DFT results

Calculations on tetragonal LiCuGa<sub>2</sub>Se<sub>4</sub> [I-4, no. 82] (ε_[110] = -0.75%, uniaxial) with PET-MAD-S 1.6 (machine-learned potential) yield an atomic volume of 22 Å^3/atom.
With PBEsol+DMFT, we obtain for tetragonal TaRhCu<sub>2</sub> [I-4m2, no. 119] a largest screened d-shell local moment in the paramagnetic phase of 0.037 μB, a largest instantaneous d-shell moment m<sub>inst</sub> of 1.199 μB and a mass enhancement factor of 1.016.
With mBJ, we obtain for Li2LuAlO4 [I-42m] a conduction-band effective mass of 0.51 m₀.
With PBEsol, we obtain for ZrNbAlC [P63mc] a B<sub>0</sub> of 159 GPa.